Relaxed structures from a DFT study of the reaction Cu(dmap)2* + H* → Cu(dmap)* + Hdmap* on Al-terminated θ-CuAl2(001) precovered with 16.4 H per nm²

They can include metastable forms and reference structures, such as a clean host or a free molecule. Learned potentials proposed many of the starting structures, and made any amorphous part.

A slab (Al80Cu30H30), relaxed in rev-vdW-DF2 with the first 60 atoms held:
140
Lattice="13.5152 0 0 0 13.5152 0 0 0 25" pbc="T T F"
Al 2.275 0.068 6
Al 5.474 0.428 6
Al 13.447 2.275 6
Al 3.131 2.635 6
Al 7.681 2.771 6
Al 10.88 3.131 6
Al 5.338 4.978 6
Al 8.537 5.338 6
Al 13.087 5.474 6
Al 2.771 5.834 6
Al 10.744 7.681 6
Al 0.428 8.041 6
Al 4.978 8.177 6
Al 8.177 8.537 6
Al 2.635 10.384 6
Al 5.834 10.744 6
Al 10.384 10.88 6
Al 0.068 11.24 6
Al 8.041 13.087 6
Al 11.24 13.447 6
Cu 0 0 7.218
Cu 9.461 1.352 7.218
Cu 5.406 2.703 7.218
Cu 1.352 4.055 7.218
Cu 10.812 5.406 7.218
Cu 6.758 6.758 7.218
Cu 2.703 8.109 7.218
Cu 12.164 9.461 7.218
Cu 8.109 10.812 7.218
Cu 4.055 12.164 7.218
Al 3.987 0.924 8.435
Al 7.186 1.284 8.435
Al 11.736 1.419 8.435
Al 1.419 1.779 8.435
Al 9.393 3.627 8.435
Al 12.591 3.987 8.435
Al 3.627 4.122 8.435
Al 6.826 4.482 8.435
Al 1.284 6.33 8.435
Al 4.482 6.69 8.435
Al 9.033 6.826 8.435
Al 12.232 7.186 8.435
Al 6.69 9.033 8.435
Al 9.889 9.393 8.435
Al 0.924 9.529 8.435
Al 4.122 9.889 8.435
Al 12.096 11.736 8.435
Al 1.779 12.096 8.435
Al 6.33 12.232 8.435
Al 9.529 12.591 8.435
Cu 0 0 9.653
Cu 9.461 1.352 9.653
Cu 5.406 2.703 9.653
Cu 1.352 4.055 9.653
Cu 10.812 5.406 9.653
Cu 6.758 6.758 9.653
Cu 2.703 8.109 9.653
Cu 12.164 9.461 9.653
Cu 8.109 10.812 9.653
Cu 4.055 12.164 9.653
Al 5.543 0.436 10.725
Al 3.127 2.603 10.74
Al 2.49 10.428 10.688
Al 5.802 10.64 10.714
Al 10.364 10.791 10.711
Al 8.03 13.128 10.719
Al 10.791 3.158 10.76
Al 5.299 5.022 10.779
Al 13.162 5.545 10.801
Al 10.817 7.626 10.79
Al 8.21 8.459 10.759
Al 11.329 0.15 10.863
Al 7.703 2.764 10.883
Al 8.574 5.37 10.865
Al 2.743 5.864 10.896
Al 0.424 8.096 10.936
Al 4.934 8.119 10.904
Al 0.013 11.231 10.935
Al 2.253 13.501 10.857
Al 0.337 2.123 11.008
H 12.264 2.648 11.528
H 10.78 12.191 11.604
Cu 1.414 4.087 12.123
Cu 10.912 5.308 12.093
Cu 6.752 6.779 12.122
Cu 12.143 9.506 12.143
Cu 8.147 10.742 12.088
Cu 4.046 12.22 12.138
Cu 9.494 1.312 12.175
Cu 5.472 2.656 12.154
Cu 2.665 8.046 12.211
Cu 13.493 13.396 12.186
H 10.847 6.722 12.837
Al 6.463 12.341 12.784
Al 3.792 1.084 12.866
H 0.189 1.312 12.858
Al 9.753 9.07 12.851
Al 4.104 9.987 12.892
Al 3.711 4.127 13.031
Al 9.513 12.509 12.963
Al 9.422 3.61 13.099
Al 12.699 3.941 13.053
Al 7.071 4.572 13.052
Al 6.683 9.132 13.072
Al 1.451 6.217 13.408
Al 4.6 6.858 13.369
Al 11.624 1.044 13.513
Al 7.368 1.527 13.48
H 5.656 3.558 13.538
H 11.418 9.073 13.518
Al 0.68 9.154 13.515
Al 12.459 11.605 13.523
Al 1.836 12.282 13.45
H 4.458 13.034 13.503
H 13.342 6.873 13.616
H 2.826 8.948 13.568
H 1.431 10.665 13.629
H 2.493 1.288 13.926
H 12.091 2.648 13.907
H 10.775 11.966 13.94
H 4.188 5.355 14.043
H 9.359 7.909 14.041
H 5.322 9.703 14.027
H 6.802 13.391 14.022
Al 1.715 2.81 14.185
Al 11.913 6.222 14.229
Al 7.833 7.101 14.306
H 3.265 3.422 14.613
H 12.695 4.757 14.633
H 7.251 8.695 14.66
H 4.909 7.476 14.828
H 1.863 5.921 14.935
H 11.577 0.522 15.025
H 7.347 1.996 15.013
H 0.601 8.663 15.03
H 12.93 11.258 15.013
H 2.151 12.719 14.957
H 0.792 2.603 15.46
H 11.276 6.861 15.526
H 7.958 6.308 15.677
